1. MnFeAl2 (space group P4/mmm), +2% equibiaxial strain in (100): DFT-PBEsol volume per atom 12.3 Å³ per atom
2. Ba3CaO4 (space group Cmmm): SOGGA computed minimum direct band gap 1.611 eV
3. Ga5As4Sb (space group Imm2): DFT-r2SCAN a-axis lattice constant 4.078 Å, unit-cell edge length b 20.37 Å, lattice parameter c 5.751 Å, ρ_calc 5.353 g/cm³, average nearest-neighbor distance 2.471 Å
4. NaSc2NbO6 (space group R3): DFT-HSE06 Debye temperature ΘD from the average sound velocity 581.5 K